[r2SCAN meta-GGA] Na4UO5 in I4/m, (001) surface plane, film thickness 6.9 Å: electron affinity = 2.2 eV
[r2SCAN meta-GGA] LaRhGa in P4/nmm, Ga-site Pb (Pb_Ga), 1 out of 8: substitutional energy = 0.6 eV
[optB86b-vdW] Ca3Pd, (010) slab, film thickness ~10 Å: theoretical VBM–CBM gap = 0.0 eV
[HSE06 hybrid DFT] SrIn5 in P6/mmm, (11-20) surface plane, film thickness 10.3 Å (remark: doubtful: it includes the strain energy of another functional's geometry): γ_surf = 0.5 J m-2
[r2SCAN meta-GGA] Ag9Cu3Sn4 in Pm: cell length a = 5.944 Å, lattice constant b = 4.682 Å, unit cell dimension c = 10.17 Å
[optPBE-vdW] Pb7S5SeTe in Cm, neutral Pb vacancy defect (Vac_Pb) (site 4 of 7), 42-atom host supercell, chemical potentials taken from the elemental phases (remark: doubtful: it includes the strain energy of another functional's geometry): formation enthalpy = 2.3 eV
[r²SCAN+rVV10] Ca4Au3Sb in I4/mmm, Au-site Ni (Ni_Au) (14-fold site), 1 out of 12 (remark: doubtful): total spin moment per cell = 0.614 μB
[MACE-MPA-0 (machine-learned potential)] Rb8SiGeO8 in P1: bulk modulus = 33 GPa